{"compound": "YCrB4", "space_group": "Cmmm", "method": "RPA@r2SCAN", "E_form [eV per atom]": -0.7}
{"compound": "NbCu7", "space_group": "Fm-3m", "method": "GGA-PBEsol", "net spin moment [μB/atom]": 0.2}
{"compound": "MgCdSe2", "space_group": "P3m1", "system": "same cell size and shape as MgZnSe2", "method": "PBE0@PBE", "calculated minimum direct band gap [eV]": 3.280}
{"compound": "Gd2Au2In", "space_group": "P4/mbm", "method": "r²SCAN", "E_form [eV per atom]": -0.9}
{"compound": "ZrGeSeTe3", "space_group": "Cmc2_1", "method": "r2SCAN+D3(BJ)", "calculated minimum direct band gap [eV]": 0.748}
{"compound": "Ga5P3As2", "space_group": "C2", "system": "(010) biaxial strain, ε = -2%", "method": "CHGNet 0.3.0 (machine-learned potential)", "volume [A^3/atom]": 22}
{"compound": "MoRu5", "space_group": "Cmmm", "system": "-2% biaxial strain in the (001) plane", "method": "GGA-PBEsol", "DOS within ~0.2 eV of EF [states/eV per atom]": 1.039, "energy relative to the unstrained structure [meV per atom]": 17.23, "average in-plane stress (σxx + σyy)/2 (tensile > 0) [GPa]": -10.05}
{"compound": "Cd8SeS3Te4", "space_group": "C2", "method": "GGA-PBEsol", "calculated minimum direct band gap [eV]": 0.616}
{"compound": "AlB3As4", "space_group": "R3m", "system": "[1-100] axis strained uniaxially by +2%", "method": "GGA-PBEsol", "calculated VBM–CBM gap [eV]": 0.0}
{"compound": "Ir2Ga5", "space_group": "C2/c", "system": "-1% uniaxial strain along [010]", "method": "GGA-PBEsol", "volume [A^3/atom]": 16}
{"compound": "LiCuZnHfS4", "space_group": "P222", "system": "[010] axis strained uniaxially by +2%", "method": "GGA-PBEsol", "average electron effective mass [m_e]": 0.50}
{"compound": "PtSbS", "space_group": "P213", "method": "MACE-MPA-0 (machine-learned potential)", "volume [A^3/atom]": 20}